Calculations on the reaction Rh(C2H4)2(acac)* → Rh(CH3C(O)CHC(CH2)O)(C2H4)2* + H* on Rh(111) precovered with 7.6 CO per nm² (1.57 nm² cell, acac: acetylacetonate) with harmonic transition-state theory on rev-vdW-DF2 (remark: this method missed its lab check on clean surfaces' barriers; may be too fast, as any rise to the separated fragments isn't counted) yield a log₁₀ of the forward rate constant k_f (s⁻¹) at 200 °C of 8.1, a log₁₀ of the forward rate constant k_f (s⁻¹) at 300 °C of 9.0 and a log₁₀ of the forward rate constant k_f (s⁻¹) at 400 °C of 9.5.